DFT results

* Ba2AuGa3Al4 in No. 115, neutral Al-on-Ga antisite (Al_Ga) (5-fold site), supercell of 30 atoms: DFT (LDA) average DOS within approximately ±0.4 eV of the Fermi level 0.369 states/eV per atom
* Mg5La2Y in No. 12, Hf substitutional on Y (Hf_Y), site fraction 1/4: WC average DOS within approximately ±0.4 eV of the Fermi level 0.842 states/eV per atom
* CdI2-type PdTe2, I substitutional on Te (I_Te), 8.33% I-doped: DFT (r2SCAN) average DOS within approximately ±0.4 eV of the Fermi level 0.475 states/eV per atom
* TaNiRh in No. 5: DFT (r2SCAN) (remark: doubtful) average DOS within approximately ±0.4 eV of the Fermi level 0.538 states/eV per atom